TiMoS2Se2 (P3m1, trigonal), neutral point defect Se_Mo, 24-site supercell; rVV10; density of states within about 0.4 eV of the Fermi level 0.444 states/eV per atom
Pt8Si3Ge (P4/mmm, tetragonal); DFT-PBE; density of states within about 0.4 eV of the Fermi level 0.277 states/eV per atom; highest zone-centre vibration of the computed cell 389.3 cm⁻¹; energy of mixing from Pt2Si and Pt2Ge in the I4/mmm structure 3.271 meV/atom
PdSn4 (Ccce); DFT-PBE (remark: doubtful); density of states within about 0.4 eV of the Fermi level 0.448 states/eV per atom
CdSnAs2 (R-3m, rhombohedral), neutral point defect Cd_i, 28-site supercell; DFT-r2SCAN; density of states within about 0.4 eV of the Fermi level 0.404 states/eV per atom
HfTaNb2N4 (P3m1), S substituting for N (next to 3 Hf and 3 Nb), 1 in 16; DFT-PBEsol; density of states within about 0.4 eV of the Fermi level 0.258 states/eV per atom
ZrGa3 (C2/m, monoclinic), neutral point defect V_Zr, 32-site supercell; DFT-r2SCAN; density of states within about 0.4 eV of the Fermi level 0.284 states/eV per atom
MoSiC2 (P3m1), As substituting for C (next to 4 Mo), 1 in 16; revPBE; density of states within about 0.4 eV of the Fermi level 0.383 states/eV per atom
Mo5Ge3 (I4/mcm, tetragonal), point defect In_Ge (next to 2 Ge and 8 Mo), x_In = 16.7%; DFT-r2SCAN; density of states within about 0.4 eV of the Fermi level 0.561 states/eV per atom
Nb5Te4 (I4/m, tetragonal); DFT (LDA); density of states within about 0.4 eV of the Fermi level 0.623 states/eV per atom
BiAs7 (R3m, rhombohedral); DFT-PBEsol (remark: doubtful); density of states within about 0.4 eV of the Fermi level 0.163 states/eV per atom
IrPtSi2 (P21/m); LAK; density of states within about 0.4 eV of the Fermi level 0.134 states/eV per atom
NbMoTe4 (P-6m2, hexagonal); DFT (LDA); density of states within about 0.4 eV of the Fermi level 0.460 states/eV per atom
NbMoS4, nanosheet, -1% in-plane biaxial strain; revPBE (remark: doubtful); density of states within about 0.4 eV of the Fermi level 0.477 states/eV per atom
Ti5Si3C (P63/mcm, hexagonal), neutral point defect C_Si, 36-site supercell; AM05; density of states within about 0.4 eV of the Fermi level 0.542 states/eV per atom
NbW2MoSe8 (Pmm2, orthorhombic); GFN1-xTB (tight binding); density of states within about 0.4 eV of the Fermi level 0.307 states/eV per atom
VTaC2 (R-3m, rhombohedral), neutral point defect v_Ta, 28-site supercell; rVV10; density of states within about 0.4 eV of the Fermi level 0.385 states/eV per atom
ZrTiSn2 (Pmn21, orthorhombic); r2SCAN+SOC; density of states within about 0.4 eV of the Fermi level 0.494 states/eV per atom
TaMoS2Se2 (P-6m2, hexagonal); optB88-vdW (remark: doubtful); density of states within about 0.4 eV of the Fermi level 0.398 states/eV per atom
TaWS3Se (P3m1, trigonal), neutral point defect V_W, 24-site supercell; PBE+D3(BJ); density of states within about 0.4 eV of the Fermi level 0.606 states/eV per atom
CoNi2Si6 (Immm, orthorhombic), neutral point defect V_Ni, 36-site supercell; SCAN; density of states within about 0.4 eV of the Fermi level 0.189 states/eV per atom
Ni3CuAuAg3Sn4 (P2/m, monoclinic); DFT-PBE; density of states within about 0.4 eV of the Fermi level 0.402 states/eV per atom
TiZr2N3 (P-3m1, trigonal); DFT-PBE; density of states within about 0.4 eV of the Fermi level 0.363 states/eV per atom
Ta4NbN5 (P-6m2, hexagonal), neutral point defect H_i, 40-site supercell; DFT-PBEsol (remark: doubtful: the average over energy may be far from the value at the Fermi level itself, and can even change the other way); density of states within about 0.4 eV of the Fermi level 0.070 states/eV per atom
Ta3Se3S (Cm, monoclinic); DFT-r2SCAN; density of states within about 0.4 eV of the Fermi level 0.435 states/eV per atom